Simulation summary

Formula  Symmetry  Case  Functional  Remark  Defect formation energy [eV]
NbWSSe3  P3m1  neutral W vacancy, 24-atom cell, from the pure elements  PBE+D3(BJ)  -  4.72
ordered In₀.₅Ga₀.₅P  #156  neutral gallium on the indium site (Ga(In)), 36-atom cell, chemical potentials of the pure elements  r2SCAN  -  -0.39
YB6  Pm-3m  neutral Y vacancy, 28-atom cell, Y-rich  SevenNet-0 (machine-learned potential)  -  2.61
HfMoCN  #156  neutral carbon vacancy (V(C)), 36-atom cell, chemical potentials of the pure elements  PBE  -  0.87
AlIr  R-3m  neutral Al-on-Ir antisite, 32-atom cell, Al-rich  LDA  -  -0.42
Li₃Ag  #225  neutral hydrogen at an interstitial site (Hᵢ), in the silver-rich limit, using a cell of 32 atoms  PBE+D3(BJ)  doubtful: it includes the strain energy of another functional's geometry  -0.30
ordered Hg₀.₂₅Zn₀.₇₅Se₀.₅Te₀.₅  #25  neutral zinc vacancy (V(Zn)) (site 3 of 3), 32-atom cell, chemical potentials of the pure elements  MACE-MPA-0+D3(BJ) (machine-learned potential)  -  1.61
cubic Cs₂AgInCl₆  -  neutral chlorine vacancy (V(Cl)), 30-atom cell, chemical potentials of the pure elements  vdW-DF  doubtful: it includes the strain energy of another functional's geometry  2.69
Pt₃Fe  #123  neutral nitrogen at an interstitial site (Nᵢ), in the platinum-rich limit, using a cell of 32 atoms  PBE  -  2.89
K₄AgAuSb₂  #12  neutral antimony on the gold site (Sb(Au)), 32-atom cell, chemical potentials of the pure elements  PBE  doubtful  1.06
B1 CsI  -  neutral cesium on the iodine site (Cs(I)), in the cesium-rich limit, using a cell of 32 atoms  PBEsol  -  1.52
HfWCN  #156  neutral nitrogen vacancy (V(N)), 36-atom cell, chemical potentials of the pure elements  r2SCAN  -  3.94
InGa₅N₆  #156  neutral nitrogen vacancy (V(N)) (site 2 of 6), 36-atom cell, chemical potentials of the pure elements  SevenNet-l3i5 (machine-learned potential)  -  4.28
SnGe2  P3m1  neutral Sn vacancy (site 2 of 2), 24-atom cell, Ge-rich  LDA  -  2.55
wurtzite GaP  #186  neutral phosphorus vacancy (V(P)), in the gallium-rich limit, using a cell of 36 atoms  LDA  doubtful: it includes the strain energy of another functional's geometry  2.92
Ti₂ZrSSe₅  #156  neutral sulfur vacancy (V(S)), 36-atom cell, chemical potentials of the pure elements  r2SCAN+rVV10  doubtful: it includes the strain energy of another functional's geometry  3.89
Ru₂CoSn  #225  neutral cobalt on the tin site (Co(Sn)), 32-atom cell, chemical potentials of the pure elements  rSCAN  doubtful: it includes the strain energy of another functional's geometry  1.16
Bi3SbSeSTe4  -  neutral Sb-on-Bi antisite (next to 1 Se and 5 Te) in a sheet, 20-atom cell, from the pure elements  LDA  -  0.18
ordered Ga₀.₅Al₀.₅N  #156  neutral aluminum vacancy (V(Al)), 36-atom cell, chemical potentials of the pure elements  PBE  -  8.78
Ga5As4Sb  Cm  neutral F interstitial, 30-atom cell, from the pure elements  WC  doubtful: it includes the strain energy of another functional's geometry  -2.22
ordered W₀.₅Mo₀.₅B₂  #164  neutral molybdenum vacancy (V(Mo)), 48-atom cell, chemical potentials of the pure elements  PBE  doubtful: it includes the strain energy of another functional's geometry  2.78
β-MgCl₂  #164  neutral magnesium vacancy (V(Mg)), in the magnesium-rich limit, using a cell of 27 atoms  PBE+D3(BJ)  -  7.91
Al₂GaP₃  #156  neutral gallium on the phosphorus site (Ga(P)) (next to 1 Al and 3 Ga), 24-atom cell, chemical potentials of the pure elements  MACE-MPA-0 (machine-learned potential)  -  1.80
Ag₂O₃  #43  neutral oxygen vacancy (V(O)) (2-fold site), in the silver-rich limit, using a cell of 30 atoms  PET-OMat-S (machine-learned potential)  -  0.18
RhIr₃O₈  #10  neutral iridium vacancy (V(Ir)) (site 1 of 2), 24-atom cell, chemical potentials of the pure elements  PBE  -  3.28
ordered Ge₀.₈₇₅Si₀.₁₂₅  #160  neutral germanium vacancy (V(Ge)) (site 4 of 7), in the germanium-rich limit, using a cell of 32 atoms  LAK  doubtful  2.69
BiSbTe₃  -  neutral bismuth on the antimony site (Bi(Sb)) in a sheet, 20-atom cell, chemical potentials of the pure elements  r2SCAN+rVV10  doubtful: it includes the strain energy of another functional's geometry  -0.33
In2GaAl2As5  Cm  neutral Al-on-As antisite (next to 4 In), 30-atom cell, from the pure elements  LAK  doubtful: it includes the strain energy of another functional's geometry  2.78
TaTi₃Si₄  #47  neutral silicon on the titanium site (Si(Ti)) (site 2 of 3), 32-atom cell, chemical potentials of the pure elements  PET-MAD-S 1.6 (machine-learned potential)  -  1.91
SrNi₂As₂  #139  neutral interstitial arsenic (Asᵢ), +1.2% biaxial strain in the (001) plane of the ordered structure, 25-atom supercell, referenced to the pure elements  SevenNet-l3i5 (machine-learned potential)  -  1.95
Al₅BN₄P₂  #156  neutral aluminum vacancy (V(Al)) (site 3 of 5), 36-atom cell, chemical potentials of the pure elements  PET-OMat-S (machine-learned potential)  -  1.86
ordered GaTe₀.₂₅Se₀.₇₅  #156  neutral selenium vacancy (V(Se)) (site 2 of 3), 32-atom cell, chemical potentials of the pure elements  rev-vdW-DF2  doubtful: it includes the strain energy of another functional's geometry  2.79